orthorhombic Ga₃Co₂La₃ (Cmcm, orthorhombic), Hᵢ center | DFT (r2SCAN) | binding energy for single-H insertion 0.54 eV | ΔV on adding one H atom 10.6 Å^3 | change in total magnetization of the cell upon insertion of one H atom 0.01 μB